Computed values

We ran CCSD(T)//ωB97X-D3(BJ) on dissociative electron attachment to gas-phase CoS2 yielding CoS⁻ + S (remark: not checked against measurements; a ground state's spin is unsure) and found that its thermochemical threshold energy at 0 K is 0.81 eV.

We ran optB88-vdW//r²SCAN+rVV10 on the reaction RuO4 → RuO3* + O* at a full inhibitor layer of ethanethiol (bound by EtSH → C2H5S* + ½ H2; 6.3 per nm²), less one molecule per cell, on clean Ru(0001) (1.57 nm² cell) (remark: not checked against measurements; an unconfirmed saddle; the inhibitors move aside, over an unknown barrier) and found that its transition-state energy (relative to the separated reactants) is -2.65 eV and its shift of the transition-state energy by the inhibitor (inhibited less uninhibited surface, each at its best site) is 1.91 eV.

We ran DFT-r2SCAN on cleavage through a sheet of Co on Al sites in the (111) plane of Al (Fm-3m) (3.63 Co per nm² or 1 per 4 primitive cells of the plane, neutral cell, cut between atomic planes 2.30 Å apart) and found that its largest atomic magnetic moment (at a rigid opening of 2.2 Å) is 1.50 μB and its largest atomic magnetic moment (rigidly separated, far apart) is 1.51 μB.

When an O vacancy capturing one H in amorphous In-Ga-O (In:Ga = 1:1) (mean over sites) is calculated with HSE06 (relaxed in HSE06) (remark: a learned potential made the glass; not checked against measurements; leaves out levels buried in the valence band, so may be too shallow; some of its traps are shallow in r2SCAN, and may ionise in a larger cell), the filled Kohn-Sham defect level relative to the conduction band minimum (charge -1) is -1.12 eV.

When MoO2(HCl)NCl* dissociation to MoO2NCl* + HCl* on β-Mo2N(001) (Mo/N termination) is calculated with RPBE//rev-vdW-DF2 (remark: this method puts whole depositions too far uphill), the reaction energy (each species adsorbed separately) is 0.06 eV.

When the ligand transfer F* + HI → I* + HF, which hands I to a top Hf atom (originally bonded to 5 F and 3 O) on fluorinated monoclinic HfO2(-111), with 18.3 F per nm² (1.31 nm² cell) is calculated with transition-state theory on HSE06-D3(BJ)//r²SCAN+rVV10 (remark: r2SCAN+rVV10 missed its lab check on barriers; a lower path may exist; the starting site has a lower form; the surface is metastable, as it has a lower form), the log10 of the rate of crossing the barrier in s⁻¹ (from the gas at 1 Torr, per free site, 150 °C) is -4.4, the log10 of the rate of crossing the barrier in s⁻¹ (from the gas at 1 Torr, per free site, 250 °C) is -3.1, the log10 of the rate of crossing the barrier in s⁻¹ (from the gas at 1 Torr, per free site, 350 °C) is -2.2, the log10 of the rate constant of crossing the barrier in s⁻¹ (from the adsorbed state, 150 °C) is 0.5, the log10 of the rate constant of crossing the barrier in s⁻¹ (from the adsorbed state, 250 °C) is 2.7 and the log10 of the rate constant of crossing the barrier in s⁻¹ (from the adsorbed state, 350 °C) is 4.2.

We ran DFT-r2SCAN on LuCu4Al8 (I4/mmm) (r2SCAN structure) and found that its product ρλ of resistivity and mean free path (constant mean free path, along a) is 17.8 ×10⁻¹⁶ Ω m², its product ρλ of resistivity and mean free path (constant mean free path, along c) is 15.6 ×10⁻¹⁶ Ω m² and its product ρλ of resistivity and mean free path (constant mean free path, from the conductivity's mean over directions) is 17.0 ×10⁻¹⁶ Ω m².

When an O atom (bonded to 2 Ga and 1 Zn; 3.08 Å from the defect) at an O vacancy holding two H (charge 0; as two H on metals; the missing O was bonded to 2 Ga and 2 Zn; nearest metals Zn at 1.8 Å, Ga at 2.0 Å, Ga at 2.1 Å, Zn at 2.3 Å and Ga at 3.3 Å) in amorphous Ga-Zn-O with Ga:Zn = 5:1 is calculated with DFT-r2SCAN (remark: not checked against measurements; a learned potential made the glass; with the core hole its sign may differ), the initial-state O 1s binding-energy shift (relative to its element's mean in the defect-free film) is -0.32 eV and the initial-state O 1s binding-energy shift (relative to the same atom without the defect) is 0.14 eV.